Simulation summary

| crystal | space group | functional | field gradient Vzz (Ru) [×10²¹ V/m²] | field gradient's asymmetry (Ru) | quadrupole coupling size (Ru) [MHz] | highest NQR line (Ru) [MHz] | field gradient Vzz (Zn) [×10²¹ V/m²] | field gradient's asymmetry (Zn) |
|---|---|---|---|---|---|---|---|---|
| Ru₂Ir₃Zn | P4/mmm | r2SCAN | -3.05 | 0.00 | 33.9 | 10.2 | -3.41 | 0.00 |